Simulation summary

compound, case, functional, remark, result
α-cristobalite SiO₂(101) surface with 4.9 single silanols/nm², "etch step (*NH)SiF3 + H2O(g) → *NH2 + SiF3(OH)(g) (H2O breaking the last Si-N back bond), 1.63 nm² supercell", transition-state theory on HSE06-D3(BJ)//r2SCAN+rVV10 with a CCSD(T) cluster correction, r2SCAN+rVV10 missed its lab check on barriers; the reference surface relaxed to a lower form, log base 10 of the number of barrier crossings per second per open site from the gas at 25 °C and 1 Torr -13.6; log base 10 of the number of barrier crossings per second per open site from the gas at 250 °C and 1 Torr -7.1; log base 10 of the number of barrier crossings per second per open site from the gas at 600 °C and 1 Torr -3.5
α-AlF3(11-20), "ligand transfer F* + SiCl4 → Cl* + SiFCl3, which hands Cl to a top Al atom (originally bonded to 5 F), 1.39 nm² cell", transition-state theory on HSE06-D3(BJ)//r2SCAN+rVV10, r2SCAN+rVV10 missed its lab check on barriers; the products lie above the transition state, "log10 of the rate in s⁻¹ at which a free site reacts over the barrier with the gas at 1 Torr, 150 °C 3.1; log10 of the rate in s⁻¹ at which a free site reacts over the barrier with the gas at 1 Torr, 250 °C 2.5; log10 of the rate in s⁻¹ at which a free site reacts over the barrier with the gas at 1 Torr, 350 °C 2.1; log10(k/s⁻¹) from the adsorbed state at 150 °C 7.7; log10(k/s⁻¹) from the adsorbed state at 250 °C 8.5; log10(k/s⁻¹) from the adsorbed state at 350 °C 9.1"
otherwise Cl-covered Ge(001)-2×1, "reaction SbH3(g) → SbH2* + H* (dissociative adsorption) at the two atoms of one dimer (bare Ge and bare Ge), 2.56 nm² cell", transition-state theory on rev-vdW-DF2//r2SCAN+rVV10, r2SCAN+rVV10 missed its lab check on barriers, "decadic logarithm of the rate per available site in 1/s, from the gas phase over the barrier, at 1 Torr and 300 °C 4.4; decadic logarithm of the rate per available site in 1/s, from the gas phase over the barrier, at 1 Torr and 400 °C 4.1; decadic logarithm of the rate per available site in 1/s, from the gas phase over the barrier, at 1 Torr and 500 °C 3.8; log10(k/s⁻¹) from the adsorbed state at 300 °C 6.6; log10(k/s⁻¹) from the adsorbed state at 400 °C 7.5; log10(k/s⁻¹) from the adsorbed state at 500 °C 8.2"
"hydroxylated monoclinic HfO2(001), with 7.6 bridging OH per nm²", "reaction O-TaCl4* + H2O → O-TaCl3(OH)* + HCl (co-reactant's ligand exchange; following O-H* + TaCl5 → O-TaCl4* + HCl; the grafted Ta is bonded to two O of the surface), 1.06 nm² cell", transition-state theory on r2SCAN+rVV10, this method missed its lab check on barriers; a higher saddle may lie on the way; the barrier may be largely the molecule's release from another site; the products lie above the transition state, decadic logarithm of the rate of passage over the barrier (s⁻¹ per empty site) starting from gas at 1 Torr and 300 °C 3.1; decadic logarithm of the rate of passage over the barrier (s⁻¹ per empty site) starting from gas at 1 Torr and 400 °C 3.3; log10(k/s⁻¹) from the adsorbed state at 100 °C -2.4; log10(k/s⁻¹) from the adsorbed state at 200 °C 1.2; log10(k/s⁻¹) from the adsorbed state at 300 °C 3.5; log10(k/s⁻¹) from the adsorbed state at 400 °C 5.1